DFT results

Within r²SCAN, an ordered substitutional alloy with Sb occupying 1/16 of the Ge sites in germanium (Ge) (space group Fd-3m, no. 227) (charge-neutral Ge15Sb cell with R3m symmetry, under [111] uniaxial tensile stress, remaining stresses zero) is found to have a length of the most stretched Ge–Ge bond at 12.5% tensile strain of 2.771 Å, a length of the most stretched Ge–Ge bond at 15% tensile strain of 2.847 Å, a length of the most stretched Ge–Ge bond at 17.5% tensile strain of 2.960 Å, a length of the most stretched Ge–Ge bond at 20% tensile strain of 3.125 Å and a length of the most stretched Ge–Ge bond at 22.5% tensile strain of 3.482 Å.